DFT results

Task: estimate the r2SCAN+rVV10 result for the (011) surface of SrAu2SnS4 (I222) (ending in half a plane of Sr over S).
Answer: theoretical forbidden gap width at the crystal surface 1.05 eV

Q: What does r2SCAN+rVV10 with HSE06 band edges give for a magnesium-on-indium antisite defect (Mg_In) in tetragonal magnesium indium aluminum telluride MgInAlTe₄ (I4̄) (remark: further charges may be stable)?
A: The (0/-) acceptor level above the valence band is 0.46 eV and the (0/-) acceptor level below the conduction band is 1.72 eV.

Q: What does r2SCAN with HSE06 band edges give for silicon-site arsenic (As_Si) in cubic ruthenium hafnium silicide Ru₂HfSi (Fm3̄m) (growth conditions most conducive to defect formation)?
A: The E_form (EF at midgap) is 0.99 eV.

Q: What does DFT-r2SCAN give for the (100) surface of tetragonal FeO₆PdTe (P4₂nm) (O termination above 2 O, from the bulk band edges)?
A: The electron affinity is 6.59 eV.

Task: estimate the DFT-HSE06 result for the (011) surface of beta-B₃Si (2 B termination above B3Si, from the bulk band edges).
Answer: electron affinity 4.53 eV

Task: estimate the r2SCAN+rVV10 result for a neutral selenium vacancy (V_Se) in monoclinic Sb₂Se₃ (C2/m) (under Se-rich conditions, 4i site with fractional coordinates 0.28, 0, 0.35).
Answer: E_form 1.29 eV

Q: What does DFT-r2SCAN give for the (011) surface of orthorhombic BCuSSe (I2₁2₁2₁) (S termination above B, from the bulk band edges)?
A: The ionization potential is 5.52 eV.

Task: estimate the DFT-HSE06 result for the (010) surface of monoclinic CsS₂Sb (P2₁/c) (S termination above Sb, from the bulk band edges).
Answer: electron affinity 3.49 eV

Q: What does DFT-r2SCAN give for the (110) surface of orthorhombic barium calcium gallium oxide BaCaGa₄O₈ (Imm2) (O termination above GaO)?
A: The mean surface excess energy per unit area is 1.34 J m-2, the energy of filled surface states above the top of the valence band is 1.21 eV, the unoccupied surface-state position below the conduction band edge is 0.24 eV and the azimuthally averaged mean surface stress (tensile > 0) is 1.4 N/m.

Task: estimate the DFT-HSE06 result for orthorhombic C₁₈H₁₀FeN₆Pd (Pnnm).
Answer: theoretical Eg (monolayer) 3.19 eV

Task: estimate the DFT-r2SCAN result for a chemically disordered alloy of BeS₁₋ₓSeₓ (x = 0.108) (F4̄3m).
Answer: formation energy from the elements -1.19 eV/atom

Task: estimate the DFT-HSE06 result for the silver-vacancy pair (Ag_Cd–V_Cd) in zinc-blende CdTe (remark: Ag_Cd–v_Cd can rearrange into a lower defect; shallow levels aren't counted).
Answer: upper limit of the stable charge-state range 0 e

Q: What does DFT-r2SCAN give for the (010) surface of orthorhombic SSc₄Se₃ (Cmmm) (Sc₂SeS termination above Sc)?
A: The work function Φ is 2.78 eV.

Task: estimate the r2SCAN+U result for the (021) surface of RbMnCl3·2H2O (P-1) (ending in ClH over RbMnClH2O2, from the bulk band edges).
Answer: ionization potential 6.31 eV

Task: estimate the r2SCAN+U result for the (010) surface of monoclinic Na₂O₈P₂V (P2₁/c) (O termination above Na).
Answer: Δz of surface O (positive away from the slab center) -0.06 Å

Q: What does DFT-r2SCAN give for the (001) surface of LaRu2Al2B (P4/mmm) (ending in half a plane of La over Al)?
A: The Δz of surface La (positive away from the slab center) is -0.32 Å.